DFT results

## Hf₂Ti₃CN₄ in R-3m
r²SCAN results
a-axis length: 3.111 Å
unit cell dimension c: 37.69 Å

## Cs₄NaAgTa₂S₈ in F222
GGA-PBEsol results
hole effective mass mh* harmonically averaged over directions: 1.746 m_0
alloy formation enthalpy from the Fddd parent compounds Cs₂AgTaS₄ and Cs₂NaTaS₄: 15.67 meV/atom

## Li₃Al₂ intermetallic in R-3m, (0001) surface, 4.7 Å slab
PBE+D3(BJ) results
density of states within about 0.2 eV of the Fermi energy: 0.576 states/eV per atom

## MoRu in P-6m2, (11-20) surface, 5.5 Å film
r²SCAN results
density of states within about 0.2 eV of the Fermi energy: 1.036 states/eV per atom